Simulation summary

With r2SCAN+rVV10, we obtain for a surface Mo atom (bonded to O and 10 Mo, and to Cl of the adsorbate; 1.1 Å below the adsorbate-free surface's top heavy atom) beside reacted HCl (split into Cl (on Mo) and H (on Mo)) on Mo(110), with half a layer of O in threefold hollows (2×1) (coverage 0.89 per nm²) (remark: other products may be lower) a length of the Mo–O bond of 2.07 Å, a minimum Mo–Mo bond length of 2.61 Å, a longest Mo–Mo bond of 3.21 Å and a substrate–adsorbate bond distance d(Mo–Cl) of 2.61 Å.